First-principles data

[r2SCAN molecular dynamics] initially adsorbate-free Cu(111) slab with Br added at an areal density of 1.5 nm⁻², recoil ejection of CuBr from the surface, kick along the outward normal to the group CuBr as a whole with ligands that it shared with its neighbours, which has 9 Cu-Cu and 2 Br-Cu bonds to the surface and whose Cu lies 2.02 Å below the highest atom, 0.66 nm² cell at 0 K, one trajectory after a recoil of 5.29 eV: magnetic moment within the CuBr's atomic spheres (at 21.85 fs) = 0.00 μB, magnetic moment within the CuBr's atomic spheres (at 43.33 fs) = 0.00 μB, magnetic moment within the CuBr's atomic spheres (at 65.67 fs) = 0.00 μB, magnetic moment within the CuBr's atomic spheres (at 90.84 fs) = 0.00 μB, magnetic moment within the CuBr's atomic spheres (at 120.77 fs) = 0.00 μB, magnetic moment within the CuBr's atomic spheres (at 163.38 fs) = 0.00 μB